Simulation summary

[PBEsol] Ni3Ag3Sn2 (P4mm), at 6 GPa: volume per atom = 14.6 Å³/atom